Simulation summary

## amorphous-phase Si4O5N2, reaction Si-O + NH3 → Si-NH2 + H-O of one molecule with one Si-O bond, at one 1.62 Å bond picked as typical, with the attacked Si bonded to 3 O and 1 N, and the leaving O to 2 Si at an angle of 124° to the bond
r2SCAN+rVV10 results
remark: a learned potential made the glass
theoretical electronic gap of the cell at k = 0 before the gas molecule enters: 4.91 eV
theoretical cell bandgap at the Γ point with the molecule adjacent, prior to reaction: 4.29 eV

## amorphous-phase Al2O3, reaction Al-O + HBr → Al-Br + H-O of one molecule with one Al-O bond, at one 1.91 Å bond picked as typical, with the attacked Al bonded to 5 O, and the leaving O to 4 Al at angles of 91°, 92° and 156° to the bond
PBE0-D3(BJ) on r2SCAN+rVV10 geometries results
remark: a learned potential made the glass; the molecule falls apart with no barrier; the attacked bond doesn't fully break
theoretical zone-centre energy gap of the cell at the product geometry: 5.58 eV

## amorphous hydrogenated silicon nitride (SiN:H) with 20 atomic percent hydrogen (simulation cell Si44N62H26), reaction Si-N + CH3OH → Si-OCH3 + H-N of one molecule with one Si-N bond, at one 1.76 Å bond picked as typical, with the attacked Si bonded to 4 N, and the leaving N to 1 H and 2 Si at angles of 103° and 121° to the bond
PBE0-D3(BJ) on r2SCAN+rVV10 geometries results
remark: the glass is a bond-switching model
theoretical electronic gap of the cell at k = 0 before the gas molecule enters: 6.19 eV
theoretical cell bandgap at the Γ point with the molecule adjacent, prior to reaction: 6.06 eV

## amorphous TiO2, reaction Ti-O + HF → Ti-F + H-O of one molecule with one Ti-O bond, at one 1.88 Å bond picked for a low transition state, with the attacked Ti bonded to 6 O, and the leaving O to 3 Ti at angles of 94° and 131° to the bond
PBE0-D3(BJ) on r2SCAN+rVV10 geometries results
remark: a learned potential made the glass; the attacked bond doesn't fully break
theoretical zone-centre energy gap of the cell at the product geometry: 4.96 eV

## fluorosilicate glass (SiOF) with 7% F (modelled as Si36F8O68), reaction Si-F + HBr → Si-Br + HF of one molecule with one Si-F bond, at one 1.58 Å bond picked as typical, with the attacked Si bonded to F at 1.58, O at 1.60, O at 1.60 and O at 1.63 Å, and the leaving F to 1 Si
PBE0-D3(BJ) on r2SCAN+rVV10 geometries results
remark: the glass is a bond-switching model
theoretical electronic gap of the cell at k = 0 before the gas molecule enters: 8.45 eV
theoretical cell bandgap at the Γ point with the molecule adjacent, prior to reaction: 7.08 eV
theoretical zone-centre energy gap of the cell at the reaction's saddle point: 7.17 eV
theoretical zone-centre energy gap of the cell at the product geometry: 7.49 eV

## amorphous-phase Al2SiO5, reaction Si-O + H2O → Si-OH + H-O of one molecule with one Si-O bond, at one 1.61 Å bond picked for a low product, with the attacked Si bonded to 4 O, and the leaving O to 1 Si and 1 Al at an angle of 113° to the bond
PBE0-D3(BJ) on r2SCAN+rVV10 geometries results
remark: a learned potential made the glass; the highest of 2 saddles; a higher saddle may lie on the way
theoretical zone-centre energy gap of the cell at the reaction's saddle point: 6.53 eV

## amorphous-phase MgSiO3, reaction Si-O + NH3 → Si-NH2 + H-O of one molecule with one Si-O bond, at one 1.62 Å bond picked as typical, with the attacked Si bonded to 4 O, and the leaving O to 1 Si and 3 Mg at angles of 80°, 128° and 139° to the bond
PBE0-D3(BJ) on r2SCAN+rVV10 geometries results
remark: a learned potential made the glass
theoretical electronic gap of the cell at k = 0 before the gas molecule enters: 6.13 eV
theoretical cell bandgap at the Γ point with the molecule adjacent, prior to reaction: 5.88 eV
theoretical zone-centre energy gap of the cell at the product geometry: 6.14 eV

## a-SiOCN containing 11 at.% H (Si40O40N18C10H14 cell), reaction Si-C + NH3 → Si-NH2 + H-C of one molecule with one Si-C bond, at one 1.88 Å bond picked as typical, with the attacked Si bonded to 2 O, 1 N and 1 C, and the leaving C to 2 H and 2 Si at angles of 106°, 106° and 129° to the bond
PBE0-D3(BJ) on r2SCAN+rVV10 geometries results
remark: the glass is a bond-switching model
theoretical electronic gap of the cell at k = 0 before the gas molecule enters: 6.04 eV
theoretical cell bandgap at the Γ point with the molecule adjacent, prior to reaction: 6.06 eV
theoretical zone-centre energy gap of the cell at the reaction's saddle point: 5.84 eV
theoretical zone-centre energy gap of the cell at the product geometry: 6.05 eV